Calculated properties

a free-standing ZrO2 slab (parent phase: polar orthorhombic Pca21, orientation: (011), cation layers: 6) (polar axis c, with 3 H2O taken up on each face and 1 × (H⁺ taken off on the positive face and H⁺ added on the negative face) per 38 Å² cell) was studied in LDA on r²SCAN+rVV10 geometries (remark: not checked against measurements; some molecules are loosely bound and turn easily; sensitive to the arrangement of H), where its vacuum level at the polarization's positive face minus that at its negative face equals -0.82 eV.
Within r²SCAN+rVV10, a 2-atom Mn cluster on TiN(111) capped by 1 ML O occupying the N sites of the following layer (lowest flat-lying form) (remark: an idealized termination) is found to have a shortest Mn-Mn distance within the cluster of 3.06 Å, a shortest distance to a surface O atom of 2.05 Å, a net Bader charge on the cluster of 2.18 e, a net Hirshfeld spin moment on the cluster of 10.0 μB and an adhesion energy against the free cluster frozen in this shape (positive if bound) of 5.03 eV.
Ni(dmap) adsorbed on Al/Ni-terminated NiAl(110) precovered with 5.3 Al(CH3) per nm² (0.94 nm² cell, dmap: 1-dimethylamino-2-propoxide) was studied in rev-vdW-DF2, where its Ni-N bond length within the adsorbate equals 2.06 Å and its longest C-N bond length within the adsorbate equals 1.48 Å.
Within PBEsol ΔSCF on r²SCAN+rVV10 geometries, a C atom (in C5H7O2; bonded to 3 H and C; one of 2 alike) of reacted acetylacetone (enol) (split into C5H7O2 (on Sn) and H (on O)) on bare rutile-phase SnO2 (110) substrate (coverage 0.78 per nm²) (remark: its lab check passed, but had no case like this; other products may be lower) is found to have a core-level C 1s binding energy (from the vacuum level of the adsorbate-free surface, calibrated to one measured line) of 290.68 eV.
Substitutional Ir on the Ti site (Ir_Ti) in rutile titanium dioxide in P42/mnm, no. 136 (net spin 1 μB at charge 0 and 0 μB at charge -1) was studied in DFT (r2SCAN) (remark: depends on the cell's size; the host also self-traps holes; such energies were too low in their lab check), where its vertical emission energy if radiative (hole capture at charge -1) equals 0.70 eV and its vertical photoionization energy (hole release from charge 0) equals 1.75 eV.
the decomposition of adsorbed WF6 to adsorbed WF5 and adsorbed F on silicon-terminated tetragonal WSi2(112) with 14.5 extra silicon atoms preadsorbed per square nanometer (1.24 nm² cell) was studied in RPBE//rev-vdW-DF2 (remark: an adsorbed state may be short-lived; the search may have missed a lower arrangement of the layer; the saddle is mainly another motion than the bond's breaking), where its activation barrier from the adsorbed reactant equals 0.28 eV.
Within HSE06 on r²SCAN geometries, a Zn atom (bonded to 4 O; 3.98 Å from the defect) at an O vacancy holding one H (charge +1; as H on metal; the missing O was bonded to 1 In and 3 Zn; nearest metals Zn at 1.9 Å, Zn at 1.9 Å, In at 2.4 Å, Zn at 2.8 Å and In at 3.0 Å) in amorphous In-Zn mixed oxide with a molar In-to-Zn ratio of 1:2 (remark: such values missed their lab check; a learned potential made the glass; includes a lasting rearrangement of the glass) is found to have a quadrupole coupling C_Q of ⁶⁷Zn of 38.1 MHz.
Within G0W0@ωB97X-D3(BJ)//ωB97X-D3(BJ), gaseous ReOF2 (name: difluorooxorhenium) (remark: not checked against measurements) is found to have a binding energy of occupied level 13 (counted from the highest, with levels of like energy grouped) of 37.2 eV and a binding energy of occupied level 14 (counted from the highest, with levels of like energy grouped) of 38.5 eV.